Calculated properties

Compound & Case & Functional & Remark & Result \\
\hline
water-induced Si–F bond rupture facilitated by H$_3$PO$_4$ in Si(OSiH$_3$)$_3$–F (a cluster mimicking fluorinated SiO$_2$) under aqueous conditions & 3 added explicit waters, c(etchant) = 1 mol/L, along the associative path & ωB97M-V/SMD//B3LYP-D4 & this method missed its lab check & free energy of intermediate 2 (an adduct) with respect to the isolated reactants at 25 °C 56.8 kJ/mol \\
the aqueous cleavage of the Si-O bond of SiF3-OSiH3 (a cluster model of SiO2) by acid hydrolysis with H3O⁺ & 1 further explicit water, etchant at 1 mol/L, associative path & r²SCAN-D4/SMD//B3LYP-D4 & this method missed its lab check; a structure keeps a stray imaginary mode; with so few waters the separated reactants lie too high, so the etchant seems too reactive & free energy of intermediate 2 (an adduct) with respect to the isolated reactants at 25 °C 81.0 kJ/mol \\
Si–N bond scission by aqueous HF/H$_3$PO$_4$ in the SiN_x model cluster Si(NH$_2$)F$_2$-N(SiH$_3$)$_2$ & reactants plus 3 explicit H2O, preformed etchant complex conc. 1 M, associative mechanism & ωB97M-V/C-PCM//B3LYP-D4 & this method missed its lab check; a structure keeps a stray imaginary mode & free energy of intermediate 2 (an adduct) with respect to the isolated reactants at 25 °C -38.1 kJ/mol \\
the aqueous cleavage of the Ga-P bond of Ga(OH)2(H2O)-PH2 (a cluster model of GaP) by HF & 1 further explicit water, etchant at 1 mol/L, a path on which the metal first binds the new group & PBE0-D3(BJ)/SMD//B3LYP-D4 & this method missed its lab check; includes the metal's uptake of water; the metal may hold too few waters & Gibbs free energy of the second intermediate (bond intact, new non-water ligand on the metal) relative to the separated reactants at 25 °C -5.0 kJ/mol; relative Gibbs energy of the post-reaction complex (25 °C, separated reactants as zero) -5.7 kJ/mol \\